Computed values

one-shot HSE06 on r²SCAN+rVV10 orbitals and geometries predicts that a substrate-free HfO2 film 8 cation layers thick, cut parallel to the (100) plane of the tetragonal P42/nmc crystal (indexed on a 3.6 × 3.6 × 5.2 Å cell, 2×1 cell, bare) (remark: not checked against measurements; the film left that phase as it relaxed, and what it became depends on the search) has a surface excess energy per unit area relative to the parent crystal, averaged over both sides of 1.175 J/m² and a relative energy ΔE referenced to monoclinic P21/c bulk of 492.6 meV per cation.

LDA on r²SCAN+rVV10 geometries gives a freestanding (011)-oriented ZrO2 thin film 8 cation layers thick, cut from the ferroelectric orthorhombic Pca2_1 phase (polar axis c, at -1.5% biaxial strain, bare, faces named by its polarization as cut) (remark: not checked against measurements; the film left that phase as it relaxed, and what it became depends on the search) a slab excess energy over the equally strained bulk, divided by the combined area of both faces of 1.407 J/m², a ΔE vs. unstrained bulk m-phase (P21/c) of 437.2 meV per cation and an E_vac(P+ face) − E_vac(P− face) of 0.00 eV.